DFT results

Within DFT (LDA), Mg₄MoW₃N₈ (space group Imm2) (remark: doubtful: it includes the strain energy of another functional's geometry) is found to have an energy of mixing from MgMoN2 and MgWN2 in the P63/mmc structure of -1.715 meV/atom.